Simulation summary

Task: estimate the rev-vdW-DF2 result for adsorbed NH2 on Ir(211) with preadsorbed F at 14.6 atoms/nm² (surface cell area 1.09 nm²) (remark: this method missed its lab check on clean surfaces; the layer rearranges into a higher form than its reference, and a lower one may exist; the layer has a lower arrangement that the search missed).
Answer: ΔE_form (ref. NH3(g) and H2(g)) -0.60 eV and adsorption energy penalty vs. the clean surface (positive = weaker binding) 0.70 eV

Task: estimate the optB88-vdW//rev-vdW-DF2 result for the COOH adsorbate on Mo(321) precovered with acetylacetonate (acac) at an areal density of 1.8 nm⁻² (1.67 nm² cell, acac: acetylacetonate) (remark: the same calculation in rev-vdW-DF2 missed its lab check on clean surfaces; the layer has a lower arrangement that the search missed).
Answer: formation energy w.r.t. H2O(g) + CH4(g) + H2(g) 0.24 eV